Calculated properties

(Bi, Na) co-doped SrTiO3 perovskite (1 Bi and 1 Na on Sr sites per 4 f.u.), lowest-energy config. found, stress = 0, SG Pm, pseudocubic a ≤ b ≤ c, single domain, 0 K, const. strain
functional: r2SCAN+rVV10 with PBEsol's Born charges and ε∞
remark: this method missed its lab check; the cell is polar, so this may be a frozen ferroelectric's response; omits the quantum motion that keeps real SrTiO3 non-polar
dielectric constant along b between fields of ±1 MV/cm: 71.9
P_ind along b at 1 MV/cm: 6.28 μC/cm²
energy storage density at 1 MV/cm along b: 3.02 J/cm³

thermal ALD of MoSi2 on Si-terminated tetragonal MoSi2(112) from MoO2Cl2, then Si2H6, doses: 10 Pa for 2 s then 100 Pa for 10 s, with 5 s purges
functional: a mean-field microkinetic model on rev-vdW-DF2 (worse than guessing on published processes)
remark: this model missed its lab check; some by-products' volatility is assumed; saturation is unsure, as dense layers rebuild the surface; no growth of MoSi2, with solid SiO2 favoured; that may be false, as this functional puts deposition too far uphill; not yet steady
net growth per cycle (GPC) of Mo at 100 °C: 0.00 atoms/nm²
net growth per cycle (GPC) of Si at 100 °C: 0.00 atoms/nm²
net growth per cycle (GPC) of Mo at 200 °C: 0.00 atoms/nm²
net growth per cycle (GPC) of Si at 200 °C: 0.00 atoms/nm²

clean (0001) surface of ruthenium, reaction Ru(tmm)(CO)3 → Ru(tmm)(CO)2* + CO* (Ru(tmm)(CO)3 = tricarbonyl(trimethylenemethane)ruthenium) at a full inhibitor layer of bis(dimethylamino)dimethylsilane (bound by SiMe2(NMe2)2 → SiC6H17N2* + ½ H2; 1.9 per nm²), less one molecule per cell,, 1.57 nm² of surface per supercell
functional: r2SCAN+rVV10
remark: not checked against measurements
E(adsorbed products) − E(separated reactants): -3.50 eV

Pt(MeCp)Me3 adsorbed on amorphous Al2O3 with 7.2 OH per nm², coverage 0.90 per nm², intact
functional: r2SCAN+rVV10
remark: one small patch, and a learned potential made the glass; the surface is metastable, as it has a lower form
minimum nonbonded H(ads)···Al(surf) distance: 2.98 angstrom
largest change in Pt-C bond length on adsorption: -0.016 angstrom

the gas-phase dissociative electron attachment e⁻ + Zr(SiH3)Cl3 → Zr(SiH3)Cl2⁻ + Cl
functional: PBE0-D3(BJ)//ωB97X-D3(BJ)
remark: not checked against measurements
thermodynamic threshold (T = 0 K): 3.29 eV

silicon (100)-(2×1) with a single hydrogen on each dimer atom, etch step (*Si)2(*SiH)SiH + HF(g) + H2O(g) → (*Si)2(*SiH)SiF + H2(g) + H2O(g) (HF replacing H, with H2O as the proton's relay), periodic surface cell, 1.18 nm² in area
functional: r2SCAN+rVV10
Si-F separation at the saddle point (bond formed in the reaction): 1.80 angstrom
O-H separation at the saddle point (bond formed in the reaction): 1.01 angstrom
H-H distance at the transition state (a bond that the reaction forms): 1.12 Å
interatomic F-H distance in the activated complex (bond cleaved by the reaction): 1.61 angstrom
interatomic O-H distance in the activated complex (bond cleaved by the reaction): 1.14 angstrom
interatomic Si-H distance in the activated complex (bond cleaved by the reaction): 1.62 angstrom

gas-phase reaction BH3(AsH3) → BH3 + AsH3
functional: a collision-limit estimate on PBE0-D3(BJ)
remark: not checked against measurements
upper limit of log10 k∞ (k∞ in s⁻¹) at 200 °C: 7.9
upper limit of log10 k∞ (k∞ in s⁻¹) at 300 °C: 9.4
upper limit of log10 k∞ (k∞ in s⁻¹) at 400 °C: 10.5

the reaction WO2Cl2* + SiI3* → WO2Cl* + SiClI3* on Si-terminated tetragonal WSi2(112)
functional: optB88-vdW//rev-vdW-DF2
remark: the same calculation in rev-vdW-DF2 missed its lab check; only an estimate, as no saddle converged; further bonds break past the saddle
Ea relative to separately adsorbed reactants: 1.21 eV

pristine Co(0001) slab, band of the twist of CH2 bonded to C and S (mixed with the rock of CH3 bonded to C; the lower in wavenumber of 2 such; one mode per cell) at the reacting site after the step EtSH → SEt* + H* (EtSH dissociates at a bond to H), computational cell 0.8 nm² in area
functional: rev-vdW-DF2
remark: such values missed their lab check in r2SCAN+rVV10; the product may have lower forms
band position (harmonic approximation): 967 cm-1

gas-phase dissociation BMe2(OSiH3)⁺ → BMe(OSiH3) + CH3⁺
functional: ωB97M-V//ωB97X-D3(BJ)
remark: not checked against measurements
dissociation energy D_0: 4.70 eV

the reaction CH2CCH2* → CH2CCH* + H* on Si-terminated MnP-type RhSi(011) (axes b < a < c)
functional: RPBE//rev-vdW-DF2
activation barrier relative to the adsorbed reactant: 1.19 eV
saddle-point energy with respect to the gaseous reactant: 0.26 eV

Al (space group Fm-3m), free-standing 5.07 nm thick (111) film, 22 atomic layers
functional: DFT (r2SCAN)
remark: not checked against measurements
E − E_bulk per atom at 0 K: 0.036 eV per atom
surface excess energy based on nominal area at 0 K: 0.92 J/m^2

ZrO2 (space group Pca21), interstitial Li
functional: hybrid DFT (HSE06)
remark: the carriers may be the host's own; a lower state may be missing; the host's gap may be too narrow; this method missed its lab check
(+/0) thermodynamic transition level above the valence band edge: 4.98 eV
donor ionization energy (+/0): 0.54 eV

gas-phase reaction Si(CH3)3(OC(CH3)(CHC(CH3)(O))) → Si(CH3)3(OH) + CH3C(O)CHCCH2
functional: RPBE//PBE0-D3(BJ)
remark: the same calculation in ωB97M-V missed its lab check on main-group barriers
Eyring activation enthalpy at 298 K (single step): 282.6 kJ/mol

elementary step Mo(PF)* + * → Mo* + PF* on Mo(110)
functional: rev-vdW-DF2
remark: this method puts whole depositions too far uphill
ΔE of reaction with adsorbates at infinite separation: -0.01 eV

W(110) with a (2×1) overlayer of 0.5 ML O in threefold hollow sites, reaction BuSH → SBu* + H* (by S-H scission, with the H going to the surface's O; BuSH = butanethiol), 10 Pa gas pressure, 1.13 nm² cell
functional: transition-state theory on optB88-vdW//r2SCAN+rVV10
remark: r2SCAN+rVV10 missed its lab check on sticking probabilities; the product can fall back, so it assumes a further step that takes 1 s; with estimated vibrations
log₁₀ of the net reaction rate per surface site (s⁻¹) at 150 °C, side reactions ignored: 1.3
log₁₀ of the net reaction rate per surface site (s⁻¹) at 250 °C, side reactions ignored: -0.6
log₁₀ of the net reaction rate per surface site (s⁻¹) at 350 °C, side reactions ignored: -2.7
log₁₀ of the net reaction rate per surface site (s⁻¹) at 450 °C, side reactions ignored: -4.2

amorphous In-Ga-Zn oxide (In:Ga:Zn = 10:1:1), O atom (bonded to 4 In; 2.96 Å from the defect) at interstitial H (charge +1; as a hydroxyl; nearest metals In at 2.6 Å, In at 2.7 Å, In at 2.7 Å, Ga at 2.9 Å and In at 3.0 Å)
functional: DFT (r2SCAN)
remark: not checked against measurements; a learned potential made the glass; without the cell's charged background, about 0.2 eV higher per unit of positive charge; with the core hole its sign may differ
initial-state oxygen 1s core-electron binding energy minus its mean value in the film without defects: 0.03 eV
initial-state oxygen 1s core-electron binding energy minus that of the same atom without the defect: 0.00 eV

organosilicate glass (SiCOH) with 25% of its bridges as Si-CH2-Si (Si32C16O48H32 model), one Xe atom, at the migration bottleneck of one glass model, inside a ring with 8 Si, 2 C and 6 O members, centred 1.61 Å from the nearest atom before gas insertion, tightest contact 2.93 Å from guest Xe to host O
functional: rev-vdW-DF2 on r2SCAN+rVV10 geometries
remark: not checked against measurements; the glass is a bond-switching model
energy barrier for permeation from the gas phase to the highest saddle point on the most favourable path through the glass: 1.56 eV
migration barrier from the lowest-energy site to the highest saddle point on the most favorable path through the glass: 1.70 eV

oxygen interstitial embedded in the layer of an unsupported 2H-MoS2 monolayer
functional: hybrid DFT (HSE06)
remark: the same atoms are lower as another defect; not checked against measurements
formation energy of the neutral defect relative to gas-phase O2: 1.66 eV

isolated neutral He–Ge diatomic system, head-on impact, CM-frame energies, lowest electronic state obtained
functional: scalar-relativistic PBE0
remark: not checked against measurements
turning-point distance for a collision energy of 1 eV: 1.607 angstrom
turning-point distance for a collision energy of 3 eV: 1.329 angstrom
turning-point distance for a collision energy of 10 eV: 1.051 angstrom
turning-point distance for a collision energy of 30 eV: 0.820 angstrom
turning-point distance for a collision energy of 100 eV: 0.579 angstrom
turning-point distance for a collision energy of 300 eV: 0.3809 angstrom

polar orthorhombic ZrO2 (space group Pca2_1) with 3.12% of the cations replaced by Ca and 6.25% by Nb, at zero stress, single quasirandom Zr29Nb2CaO64 supercell without domain walls, tensor axes: 1 long axis, 3 along P (P = 0 in fluorite)
functional: DFT (LDA)
remark: not checked against measurements
d33: -3.4 pm/V
d31: -1.1 pm/V
d32: -2.9 pm/V
d15: -1.9 pm/V
d24: 9.7 pm/V
effective thin-film piezoelectric constant d33,f, clamped in plane, along c: -4.80 pm/V

bare Cu(111) vs. hydroxylated m-ZrO2(-111), σ(μ-OH) = 4.5 nm⁻², initial uptake of tetrakis(dimethylamido)zirconium with no inhibitor, gas-phase precursor at a pressure of 10 Pa
functional: transition-state theory on r2SCAN+rVV10 (no better than guessing on published processes)
remark: this method missed its lab check on sticking probabilities; first steps on ideal surfaces, not a film's selectivity; this approach missed its lab check on selectivity; uptake on Cu(111) may be too high; uptake on ZrO2 may be too high
base-10 logarithm of the uptake rate on Cu(111) relative to ZrO2 at 150 °C: 0.0
base-10 logarithm of the uptake rate on Cu(111) relative to ZrO2 at 250 °C: 0.0
base-10 logarithm of the uptake rate on Cu(111) relative to ZrO2 at 350 °C: 0.0

gas-phase reaction In(allyl)3 → In(allyl)2 + allyl
functional: a collision-limit estimate on ωB97M(2)//PBE0-D3(BJ)
remark: not checked against measurements
upper limit of log10 k∞ (k∞ in s⁻¹) at 200 °C: -1.8
upper limit of log10 k∞ (k∞ in s⁻¹) at 300 °C: 1.9
upper limit of log10 k∞ (k∞ in s⁻¹) at 400 °C: 4.6

unfunctionalized TiN(100), ordered monolayer of the amine C6H7N (R-NH2 → RNH2*, R = phenyl)
functional: r2SCAN+rVV10 on rev-vdW-DF2 geometries
remark: not checked against measurements; a small difference, which magnifies errors
differential reaction energy per molecule from 3.20 to 3.74 molecules/nm² (negative = favorable): -0.6 eV
differential reaction energy per molecule from 3.74 to 4.48 molecules/nm² (negative = favorable): -0.8 eV